{"compound": "amorphous-phase In2O3", "system": "In atom (bonded to 6 O at 2.13 to 2.29 Å), sample 1, generated by quenching, no defect introduced", "method": "DFT-r2SCAN", "remark": "such values missed their lab check, which had only other elements; a learned potential made the glass", "quadrupole coupling constant C_Q of ¹¹⁵In [MHz]": 155, "electric-field-gradient (EFG) asymmetry η": 0.40}
{"compound": "heavily tin-doped GaN (P63mc, 2.78% of the gallium replaced, 1.2×10²¹ dopant atoms/cm³)", "system": "periodic neutral impurities, r2SCAN lattice of the undoped host, spin-orbit coupling neglected", "method": "HSE06 on r2SCAN geometries", "remark": "not checked against measurements", "electron–dopant scattering potential (rms matrix element × cell volume) for states 0.61 Å⁻¹ apart and 1.21 eV from the band edge [eV Å³]": 170}
{"compound": "gas-phase dissociation GaMe(tBu) → Ga(tBu) + CH3", "method": "PBE0-D3(BJ)//ωB97X-D3(BJ)", "remark": "not checked against measurements", "ΔE_diss(0 K) [eV]": 1.50}
{"compound": "reaction Ru(C6H6)(chd)* → Ru(C6H6)* + chd* on Ru(0001) precovered with 7.5 H per nm²", "system": "1.59 nm² cell, chd: 1,3-cyclohexadiene", "method": "harmonic transition-state theory on RPBE//rev-vdW-DF2", "remark": "only an estimate, as no saddle converged; may be too fast, as any rise to the separated fragments isn't counted; the reactant is unbound in this method, so this means little", "log10 of the rate constant of the forward reaction in s⁻¹ at 200 °C": -21.7, "log10 of the rate constant of the forward reaction in s⁻¹ at 300 °C": -15.5, "log10 of the rate constant of the forward reaction in s⁻¹ at 400 °C": -11.1}
{"compound": "tetragonal P42/nmc phase of ZrO2 with Al (6.25% of cation sites) and Ge (3.12% of cation sites), charge-balanced by vacancies on 1.56% of the O sublattice", "system": "0 GPa, Zr29Al2GeO63 quasirandom supercell, single configuration", "method": "DFT (LDA)", "remark": "the same calculation in r2SCAN+rVV10 missed its lab check", "mean static relative permittivity at constant strain": 34.6, "minimum principal value of the static relative permittivity tensor at fixed strain": 24.7, "intermediate principal static κ at fixed strain": 36.1, "highest principal static relative permittivity at constant strain": 42.9}
{"compound": "Al adatom on a free-standing 1T-HfSe2 monolayer containing a single top-layer Se vacancy", "system": "as adsorbed, incident from above", "method": "r2SCAN+rVV10", "Bader partial charge of aluminum [e]": 0.58, "Hirshfeld atomic spin moment, Al [μ_B]": 0.49, "total magnetization [μ_B]": 1, "shortest Al-Se distance [angstrom]": 2.58, "shortest Al-Hf distance [angstrom]": 3.01}
{"compound": "TiN", "space_group": "Fm-3m", "system": "A step (close-packed, with a square microfacet) on the N-ended (111) surface, unreconstructed, one layer high, from the vicinal (223) surface with terraces 12.0 Å wide, second lowest-energy edge termination in PBEsol at midway chemical potentials, whose least coordinated atom is Ti with 3 neighbours, with 1.3 fewer N atoms per period than the crystal and its terraces would have", "method": "RPBE on rescaled PBEsol geometries", "remark": "the same calculation in r2SCAN+rVV10 missed its lab check; a single point with large forces left, so relaxing it would change the energy; the unreconstructed terrace may be unstable against steps", "ledge energy per edge period with μ at the mean of its pure-element bounds [meV]": -702, "E_step per unit length (μ midway between the pure-element limits) [meV/Å]": -232.0, "step energy per repeat unit under Ti-rich conditions (Δμ_Ti = 0 relative to elemental Ti) [meV]": -2748, "step energy per repeat unit under N-rich conditions (Δμ_N = 0 relative to elemental N) [meV]": 1344}
{"compound": "HfO2", "space_group": "Pca21, No. 29", "system": "hydrogen–hydrogen defect pair (H_{i}–H_{i}), charge +1, spin 1/2, about C1 symmetry, nucleus: H with 1 O at 0.97 Å and 2 Hf at 2.44 to 2.45 Å, part of the defect, 2.9 Å from the atom with the most spin", "method": "r2SCAN on HSE06 geometries", "remark": "this charge is never the stable one; the electron may be partly the host's own", "¹H isotropic hyperfine coupling constant [MHz]": -0.14, "¹H dipolar hyperfine coupling T (A∥ = a_iso + 2T) [MHz]": 1.97, "Voronoi atomic spin population ρ [electrons]": 0.002}
{"compound": "gas-phase ion-pair formation e⁻ + HCOOMe → OCH3⁻ + HCO⁺ + e⁻", "system": "parent molecule: methyl formate", "method": "ωB97M-V//ωB97X-D3(BJ)", "remark": "not checked against measurements", "thermochemical threshold E_th(0 K) [eV]": 10.94}
{"compound": "an isolated pair of neutral Rh and Lu atoms", "system": "lowest electronic state found, relative to the separate atoms", "method": "scalar-relativistic MP2", "remark": "not checked against measurements", "E_int at R = 0.5 Å [eV]": 3543.1}
{"compound": "TaAs", "space_group": "I41md, No. 109", "system": "suspended (001)-oriented film, 1.17 nm in thickness,, Ta-terminated upper face, dissimilar lower face, 8 atomic layers", "method": "RPBE on rescaled r2SCAN geometries", "remark": "this method missed its lab check on elements' work functions", "average work function of the top and bottom surfaces [eV]": 4.44}
{"compound": "anatase-type TiO2 with Sn occupying 3 of the Ti sites in 8 formula units", "system": "space group P2, single quasi-random configuration, relaxed stress-free cell, referred to ideal anatase axes with a ≤ b", "method": "DFT (LDA)", "remark": "not checked against measurements; includes local shifts around the defects", "mean Ti polar displacement along the a axis [angstrom]": 0.002, "average polar displacement of Ti along b [angstrom]": 0.002, "site-averaged Ti polar displacement δ_c [angstrom]": 0.000, "ionic polarisation (point-charge model, formal valences) [μC/cm2]": 0.1}